Crystal	Space group	Theory	Result	experimental value
beryllium metaphosphate	P6_222	r²SCAN	crystal density 1.32 g cm⁻³; energy above the convex hull of competing phases 40 meV per atom; E_coh 5.53 eV atom⁻¹	-
Na2SnSe3	C2/m	r2SCAN+rVV10	crystal density 4.62 g cm⁻³; energy above the convex hull of competing phases -24 meV per atom; E_coh 3.26 eV atom⁻¹	Na2SnSe3 (monoclinic): density 3.92 g/cm³ (experimental density)
MnRhO4	Cmmm	r²SCAN	crystal density 6.26 g cm⁻³; energy above the convex hull of competing phases 36 meV per atom; E_coh 4.78 eV atom⁻¹; N(EF) 0.34 per eV per atom	-
CsNaSe	P4/nmm	GGA-PBE	crystal density 3.75 g cm⁻³; energy above the convex hull of competing phases -32 meV per atom; E_coh 2.58 eV atom⁻¹	-
Y2PbB2	P-6m2	r²SCAN	crystal density 7.38 g cm⁻³; energy above the convex hull of competing phases 147 meV per atom; E_coh 5.25 eV atom⁻¹; N(EF) 0.53 per eV per atom	-
NdMnNiGe2	P4/nmm	r²SCAN	crystal density 7.50 g cm⁻³; energy above the convex hull of competing phases -14 meV per atom; N(EF) 0.38 per eV per atom	-
NdCuGa	Pnma	GGA-PBE	crystal density 7.49 g cm⁻³; energy above the convex hull of competing phases -12 meV per atom; N(EF) 0.83 per eV per atom	-
NaBiO2	Pm	r2SCAN+rVV10	crystal density 7.29 g cm⁻³; E_coh 3.80 eV atom⁻¹	-